Computed values

- (101)-oriented alpha-cristobalite SiO2 with 4.9 Q3 Si-OH surface sites per nm², band of the bend of OH bonded to Hf (mixed with the Hf-O stretch of OH bonded to Hf; torsion of OH bonded to Si; one mode per cell) at the reacting site after the step Hf-O-H* + InMe3 → Hf-O-InMe2* + CH4 (earlier: HfCl4 binds at O-H and loses Cl as HCl, then H2O replaces the grafted group's Cl with OH, releasing HCl (three times)), cell covering 1.6 square nanometres: rev-vdW-DF2 (remark: not checked against measurements; the product may have lower forms) infrared intensity (per cell, field normal to the surface) 4.1 km/mol